DFT results

Crystal  Space group  Case  Theory  Computed occupied-unoccupied gap [eV]
RuAl2  Fddd  Br_{Ru}, 1 of 8 replaced  DFT-HSE06  0.000
stannite-type CZGeS  -  Mo_{Cu}, 1 of 10 replaced  DFT-HSE06  0.000
Zr3Au2Al  Fd-3m  Ti_{Zr}, 1 of 12 replaced  DFT-HSE06  0.000
Cs2Sr2AsSb  P4mm  Sr_{Cs}^{0} (14-fold site), 24-atom supercell  SCAN  0.000